First-principles data

With rev-vdW-DF2, we obtain for an ordered monolayer of the carboxylic acid C8H8O2 (R-COOH → RCOO* + ½ H2, R = benzyl) on (110) face of bare tantalum (grafting density 3.72 molecules/nm², 2 per simulation cell) (remark: a carboxylate has bent over, and binds through its carbon too) a mean number of bonds to the surface of 7.5 per molecule, a mean bond length from the molecule's O to the surface's Ta of 2.18 Å and a mean bond length from the molecule's C to the surface's Ta of 2.53 Å.

Calculations on an ordered monolayer of the phosphonic acid C2H7O3P (R-PO(OH)2 → RPO3H* + ½ H2, R = ethyl) on bare Rh(111) (3.22 molecules per nm², 1 per cell) with rev-vdW-DF2 yield a mean number of bonds to the surface of 2 per molecule and a mean bond length from the molecule's O to the surface's Rh of 2.12 Å.

Calculations on an ordered monolayer of the carboxylic acid C7HF5O2 (R-COOH → RCOO* + H*, R = pentafluorophenyl, H* on a surface anion) on uncoated AlN(10$\bar{1}$0) substrate (grafting density 3.24 molecules/nm², 2 per simulation cell) with rev-vdW-DF2 yield a mean number of bonds to the surface of 2 per molecule and a mean bond length from the molecule's O to the surface's Al of 1.89 Å.

With rev-vdW-DF2, we obtain for an ordered monolayer of the amine C6H7N (R-NH2 → RNH2*, R = phenyl) on uncoated RuAl(110) substrate (grafting density 3.19 molecules/nm², 2 per simulation cell) (remark: r2SCAN+rVV10's magnetism here may be an artefact; a ring has leant over, and binds through its carbons) a mean number of bonds to the surface of 4 per molecule, a mean bond length from the molecule's C to the surface's Ru of 2.31 Å, a mean bond length from the molecule's N to the surface's Ru of 2.27 Å and a bond length from the molecule's C to the surface's Al of 2.29 Å.